DFT results

formula & space group & case & method & result \\
\hline
CaHBr & P4/nmm & -1% biaxial strain in the (001) plane & PBE+D3(BJ) & energy relative to the unstrained cell 0.820 meV/atom; mean in-plane stress, positive in tension -0.704 GPa \\
alpha-O$_{3}$W & No. 129 & (001) plane strained biaxially by +0.8% & r²SCAN & energy relative to the unstrained cell 2.502 meV/atom; mean in-plane stress, positive in tension 3.806 GPa \\
monoclinic MoSeTe & No. 6 & +1.5% uniaxial deformation along [001], cell otherwise fixed & rev-vdW-DF2 & energy relative to the unstrained cell 0.539 meV/atom; uniaxial stress, positive in tension 0.613 GPa \\
monoclinic HfO$_{8}$Ti$_{2}$Zr & No. 12 & ε_[001] = -2.25%, uniaxial & GGA-PBE & energy relative to the unstrained cell 2.723 meV/atom; uniaxial stress, positive in tension -3.128 GPa \\
delta2-MoN & - & ε_[0001] = +0.5%, uniaxial & MACE-MPA-0 (machine-learned potential) & energy relative to the unstrained cell 0.211 meV/atom; uniaxial stress, positive in tension 1.307 GPa \\
cubic AlCoMnTa & No. 216 & ε_[110] = +0.75%, uniaxial & GGA-PBE & energy relative to the unstrained cell 0.677 meV/atom; uniaxial stress, positive in tension 2.326 GPa \\
trigonal AlGaInP$_{3}$ & No. 156 & (11-20) plane strained biaxially by +1.5% & PET-OMAD-S (machine-learned potential) & energy relative to the unstrained cell 4.445 meV/atom; mean in-plane stress, positive in tension 2.160 GPa \\
wurtzite FH$_{4}$N & - & +4.5% [1-100]/[0001] shear strain & GGA-PBEsol & energy relative to the unstrained cell 0.331 meV/atom; shear stress 0.220 GPa \\
cubic MoNa$_{2}$O$_{4}$ & No. 227 & ε_[001] = -1%, uniaxial & r²SCAN & energy relative to the unstrained cell 0.420 meV/atom; uniaxial stress, positive in tension -1.024 GPa \\
monoclinic Al$_{3}$GaN$_{4}$ & No. 6 & (001) plane strained biaxially by +0.75% & SevenNet-0 (machine-learned potential) & energy relative to the unstrained cell 1.330 meV/atom; mean in-plane stress, positive in tension 2.595 GPa \\
cubic CsCdCl3 & Pm-3m & +1% biaxial strain in the (001) plane & PBE+D3 & energy relative to the unstrained cell 1.273 meV/atom; mean in-plane stress, positive in tension 0.652 GPa \\
monoclinic GeO$_{4}$Si & No. 13 & (001) plane strained biaxially by +2% & GGA-PBE & energy relative to the unstrained cell 9.331 meV/atom; mean in-plane stress, positive in tension 8.670 GPa \\
hexagonal CoTe & No. 194 & (0001) plane strained biaxially by -1.5% & MACE-MPA-0 (machine-learned potential) & energy relative to the unstrained cell 5.592 meV/atom; mean in-plane stress, positive in tension -3.443 GPa \\
hexagonal AgAu$_{2}$Sn & No. 187 & +1.6% biaxial strain in (0001), no Poisson relaxation & SevenNet-l3i5 (machine-learned potential) & energy relative to the unstrained cell 4.945 meV/atom; mean in-plane stress, positive in tension 2.107 GPa \\
reidite (O$_{4}$SiZr) & No. 88 & (100) plane strained biaxially by +2% & PET-OMAD-S (machine-learned potential) & energy relative to the unstrained cell 8.740 meV/atom; mean in-plane stress, positive in tension 6.930 GPa \\
tetragonal BaO$_{3}$Ti & - & (110) plane strained biaxially by +1.2% & r²SCAN & energy relative to the unstrained cell 3.103 meV/atom; mean in-plane stress, positive in tension 3.116 GPa \\